Calculated properties

formula; case; functional; remark; defect binding energy at the domain wall, where positive values favor binding [eV]
N on the O sublattice at the 180° domain boundary on (010) in polar orthorhombic Hf0.5Zr0.5O2 (Pca2_1, No. 29); with the tetragonal pattern kept and the polar layers in register, cations ordered in planes that alternate along c, at -1% biaxial strain across the polar axis, charge -1, defect at (0.25, 0.75, 0.25) of the non-polar parent's cell, 3-fold O site, one defect per 53 Å² of wall; LDA on r²SCAN+rVV10 geometries; "not checked against measurements; the wall slides freely from some places; the wall is held partway through a step, so it depends on the defects' spacing; uncorrected for its images' field, which can attract the wall"; 0.507